Simulation summary

calcium at the Σ3 (110) twist boundary in body-centered cubic molybdenum, one solute atom per 0.84 nm² by r²SCAN (remark: not checked against measurements) -> ΔE_seg,FS from substitutional bulk Mo, solute in as-cleaved position, negative if bound -3.33 eV